First-principles data

We ran r²SCAN+rVV10 on the reaction Al-O + H2O → Al-OH + H-O of one molecule with one Al-O bond in amorphous Al2O3 network (for one 1.79 Å Al–O linkage taken as typical, its target Al having 4 bonds to O and its leaving O bridging 3 Al at 125° and 134° to the linkage, computed before adding the molecule) (remark: a learned potential made the glass) and found that its Bader charge of the attacked Al is 2.49 e and its Bader charge of the leaving O is -1.67 e. We ran r²SCAN+rVV10 on the reaction Al-O + H2O → Al-OH + H-O of one molecule with one Al-O bond in amorphous Al2SiO5 (at one 1.7 Å bond picked for a low transition state and for a low product, with the attacked Al bonded to 4 O, and the leaving O to 2 Al at an angle of 126° to the bond, at the transition state) (remark: a learned potential made the glass; other bonds change too; the attacked bond doesn't fully break) and found that its Bader charge of the attacked Al is 2.49 e, its Bader charge of the leaving O is -1.56 e, its Bader charge of the molecule's O is -1.42 e and its Bader charge of the transferred H is 0.65 e. When the reaction Al-N + H2O → Al-OH + H-N of one molecule with one Al-N bond in amorphous Al3O3N network (at one 1.88 Å bond picked for a low product, with the attacked Al bonded to 4 O and 1 N, and the leaving N to 4 Al at angles of 89°, 109° and 110° to the bond, before the molecule comes) is calculated with r²SCAN+rVV10 (remark: a learned potential made the glass), the Bader charge of the attacked Al is 2.49 e and the Bader charge of the leaving N is -2.37 e. When the reaction Al-O + NH3 → Al-NH2 + H-O of one molecule with one Al-O bond in amorphous HfAl2O5 (at one 1.83 Å bond picked for a low transition state and for a low product, with the attacked Al bonded to 4 O, and the leaving O to 2 Al and 1 Hf at angles of 109° and 132° to the bond, in the product) is calculated with r²SCAN+rVV10 (remark: a learned potential made the glass; other bonds change too), the Bader charge of the attacked Al is 2.48 e, the Bader charge of the leaving O is -1.48 e, the Bader charge of the molecule's N is -1.66 e and the Bader charge of the transferred H is 0.67 e. When the reaction Al-O + H2O → Al-OH + H-O of one molecule with one Al-O bond in amorphous MgAl2O4 network (in the product state for one representative 1.78 Å Al–O bond, attacked Al initially coordinated by 4 O, leaving O by 3 Al at 112° and 117° to that bond) is calculated with r²SCAN+rVV10 (remark: a learned potential made the glass; other bonds change too; the attacked bond doesn't fully break), the Bader charge of the attacked Al is 2.50 e, the Bader charge of the leaving O is -1.52 e, the Bader charge of the molecule's O is -1.53 e and the Bader charge of the transferred H is 0.64 e. When the reaction Al-N + HCl → Al-Cl + H-N of one molecule with one Al-N bond in amorphous AlN network (at one 1.89 Å bond picked as typical, with the attacked Al bonded to 4 N, and the leaving N to 4 Al at angles of 100°, 121° and 122° to the bond, in the product) is calculated with r²SCAN+rVV10 (remark: a learned potential made the glass; other bonds change too; the molecule falls apart with no barrier; the attacked bond doesn't fully break), the Bader charge of the attacked Al is 2.42 e, the Bader charge of the leaving N is -2.04 e, the Bader charge of the molecule's Cl is -1.01 e and the Bader charge of the transferred H is 0.40 e. When the reaction Al-O + HF → Al-F + H-O of one molecule with one Al-O bond in amorphous Zr2Al2O7 network (at one 1.75 Å bond picked for a low transition state, with the attacked Al bonded to 4 O, and the leaving O to 2 Al and 1 Zr at angles of 108° and 112° to the bond, before the molecule comes) is calculated with r²SCAN+rVV10 (remark: a learned potential made the glass), the Bader charge of the attacked Al is 2.48 e and the Bader charge of the leaving O is -1.62 e.